Simulation summary

G₀W₀@r2SCAN + r2SCAN relaxation energies run on rutile (titanium dioxide), Pd(i) center (remark: a lower state may be missing; less sure for a partly filled d or f shell; a charge may not be stable; the host's gap is unsure; not converged with the cell's size; not checked against measurements) finished: (4+/3+) defect level above the top of the valence band = 1.60 eV, (3+/2+) defect level above the top of the valence band = 1.76 eV
rev-vdW-DF2//r2SCAN+rVV10 run on a-Al2O3 (7.2 OH/nm²), reaction O-H* + MoCl5 → O-MoCl4* + HCl at a full inhibitor layer of methanesulfonic acid (bound by MeSO3H + OH* → CH3SO3* + H2O; 3.6 per nm²), less one molecule per cell,, 1.11 nm² cell (remark: not checked against measurements; one patch of a glass that a learned potential made; the slab has a lower form) finished: apparent barrier (transition state vs. separated reactants) = -0.15 eV, activation barrier from the adsorbed state = 0.76 eV, E_TS(inhibited) − E_TS(uninhibited), each at its best site = 0.87 eV, ΔE, separated reactants → separated products = -0.49 eV
r2SCAN+rVV10 run on clean Ru(0001), reaction [C4H10O3P]H* + HfCl4 → [C4H10O3P]HfCl3* + HCl at a full inhibitor layer of butylphosphonic acid (bound by BuPO3H2 → PC4H10O3* + ½ H2; 5.7 per nm²), 1.57 nm² cell (remark: not checked against measurements; a chelated product may be lower; the reference layer relaxed to a lower form; the separated products may be too high) finished: ΔE, separated reactants → separated products = 1.76 eV
B2GP-PLYP-D3(BJ)//ωB97X-D3(BJ) run on gas-phase dissociation IrCp(CO)(CNMe) → IrCp(CNMe) + CO, CNMe: methyl isocyanide (remark: not checked against measurements; a ground state's spin is unsure) finished: ΔE_diss(0 K) = 3.29 eV
r2SCAN+rVV10//rev-vdW-DF2 run on reaction MoH2Cp2* + H* → MoH2(Cp)* + CpH* on Mo(110) precovered with 11.4 H per nm², 1.75 nm² cell (remark: the same calculation in rev-vdW-DF2 missed its lab check on clean surfaces' barriers; an adsorbed state may be short-lived; the barrier may be far too high, as the path may not begin at the reactant's lowest pose; the barrier may be too low, as DFT didn't follow the whole path; DFT didn't follow the whole path) finished: E_a relative to separately adsorbed reactants = 1.95 eV
r2SCAN+rVV10 run on slab model of the monoclinic Hf0.5Zr0.5O2 (-101) surface (P21/c, free-standing, 8 cation layers), Hf and Zr in alternate planes, with 3 NH3 taken up on each face per 35 Å² cell (remark: not checked against measurements) finished: avg. bond length (cation layer no. 1 from the surface, top/bottom avg.) = 2.139 Å, avg. bond length (cation layer no. 2 from the surface, top/bottom avg.) = 2.137 Å, avg. bond length (cation layer no. 3 from the surface, top/bottom avg.) = 2.135 Å, avg. bond length (cation layer no. 4 from the surface, top/bottom avg.) = 2.134 Å
RPBE run on fcc gold, Au diffusion via vacancies, path: a nearest-neighbour hop finished: migration barrier = 0.47 eV
ωB97X-D3(BJ) run on gaseous Ga(C5Me5)Me2⁺, doublet, rearranged, cation of: dimethyl(pentamethylcyclopentadienyl)gallium finished: Hirshfeld charge on Ga = 0.56 e, Hirshfeld atomic spin population of gallium = 0.03
ωB97M-V//r2SCAN+rVV10 run on methylated amorphous SiO2 with 2.8 × 10¹⁴ Si-CH3/cm² and 1.4 × 10¹⁴ OH/cm² (SiOCH model), reaction O-H* + HfCp2Me2 → O-Hf(C5H5)2Me* + CH4 (HfCp2Me2 = bis(cyclopentadienyl)dimethylhafnium), 1.45 nm² cell (remark: r2SCAN+rVV10 missed its lab check on barriers; one patch of a glass that a learned potential made; the slab may have a lower form) finished: activation barrier from the adsorbed state = 0.48 eV, apparent barrier (transition state vs. separated reactants) = -0.35 eV
r2SCAN+rVV10//rev-vdW-DF2 run on H atom transfer from adsorbed CF2CCHC(CF2)OH to the Al-terminated θ-CuAl2(001) surface, leaving CF2CCHC(CF2)O* (remark: the same calculation in rev-vdW-DF2 missed its lab check) finished: forward barrier E_a,fwd, referenced to the adsorbed reactant = 0.83 eV, E_TS − E(gas-phase reactant) = -2.57 eV
r2SCAN ΔSCF run on a-InGaZnO4 cooled at a rate of 3 × 10¹² K/s, Zn atom (with a share of the trapped electrons; neighbours O at 1.97, 1.98 and 1.99 Å; nearest metal In at 2.58 Å; 1.99 Å from the defect) at an O vacancy (charge 0; the missing O was bonded to 1 In, 1 Ga and 1 Zn; nearest metals In at 1.7 Å, Zn at 2.0 Å, Ga at 2.1 Å, Zn at 2.8 Å and Ga at 3.1 Å) (remark: not checked against measurements; a learned potential made the glass; it may ionize in a larger cell) finished: ΔE_B(Zn 2p) with respect to the pristine-film Zn average = -0.32 eV
HSE run on 4H-silicon carbide, H(i)–P(Si) complex, 4H polytype, charge +1, spin 1/2, on the hexagonal site of Si, about C3v symmetry, nucleus: Si with 4 C at 1.86 to 1.93 Å, 2.65 Å from the atom with the most spin, mean of 3 alike (remark: this charge is never the stable one) finished: Voronoi spin population of the atom = 0.034 electrons, s-orbital spin population in the atom's PAW sphere = 0.005 electrons, integrated d spin density inside the atomic PAW sphere = 0.010 electrons